compound  symmetry  case  theory  density of electronic states g(E) within roughly 0.2 eV on either side of the Fermi level [states/eV per atom]
AuCuO4  Amm2  at 4 GPa  optB88-vdW  0.605